Calculations on the band of the umbrella of CH3 bonded to C (one mode per cell) at the reacting site after the step O-H* + Si(nPr)(OMe)3 → O-Si(nPr)(OMe)2* + MeOH on amorphous SiO2 with 4.1 OH per nm² (1.5 nm² cell) with r2SCAN+rVV10 (remark: such values missed their lab check in r2SCAN+rVV10; one small patch, and a learned potential made the glass; the product may have lower forms) yield a vibrational frequency in the harmonic approximation of 1396 cm^-1. With PBEsol at r2SCAN's lattice, we obtain for P on Si's site next to interstitial O in 4H-SiC (space group P63mc) (4H polytype, charge +1, C1 symmetry, local vibrational mode: the 3rd highest of 3 found about its light atoms, mostly of atoms other than the defect's O and P, in a phonon gap) (remark: its lab check passed, but had no case like this; the defect has a further local mode, which wasn't calculated) a vibrational frequency in the harmonic approximation of 692 cm^-1.